{"compound": "wurtzite GaN", "space_group": "#186", "system": "molybdenum interstitial (Mo_i), charge +2, spin 1, about Cs symmetry, nucleus: Ga with 3 N at 1.81 to 2.07 Å, 1 Mo at 2.31 Å and 1 Ga at 2.73 Å, 2.31 Å from the atom with the most spin", "method": "HSE06", "quadrupole coupling eQVzz/h of ⁶⁹Ga [MHz]": -84.8, "field-gradient asymmetry η": 0.35, "net spin on the atom (in its Voronoi cell) [electrons]": -0.003, "net s spin on the atom (in its PAW sphere) [electrons]": -0.011, "net p spin on the atom (in its PAW sphere) [electrons]": -0.008, "net d spin on the atom (in its PAW sphere) [electrons]": 0.005}